{"compound": "β-Ga2O3", "space_group": "C2/m", "system": "Ca on Ga's site next to a vacancy of Ga, on the Ga site with 4 O neighbours at a mean 1.84 Å and the Ga site with 4 O neighbours at a mean 1.84 Å, net spin 4 μB at charge +2 and 3 μB at charge +1, in a metastable form at charge +1", "method": "r²SCAN", "remark": "it has rearranged away from the named sites; one charge is never the lowest (negative U); the same atoms are lower as another defect; the spin is unsure; one charge would lose its carrier to a band; such values missed their lab check", "effective phonon energy (charge +2, along the +2/+1 configuration coordinate) [meV]": 30, "relaxation energy (charge +1, from the geometry of charge +2) [eV]": 0.83, "Huang Rhys factor (charge +1, from the geometry of charge +2)": 18, "effective phonon energy (charge +1, along the +2/+1 configuration coordinate) [meV]": 37}
{"compound": "monoclinic HfO2", "space_group": "P21/c", "system": "Ba on Hf's site next to interstitial H, net spin 0 μB at charge +1 and 1 μB at charge 0", "method": "r²SCAN", "remark": "one charge is never the lowest (negative U); such values missed their lab check", "effective phonon energy (charge +1, along the +1/0 configuration coordinate) [meV]": 39, "relaxation energy (charge 0, from the geometry of charge +1) [eV]": 3.68, "Huang Rhys factor (charge 0, from the geometry of charge +1)": 130, "effective phonon energy (charge 0, along the +1/0 configuration coordinate) [meV]": 26}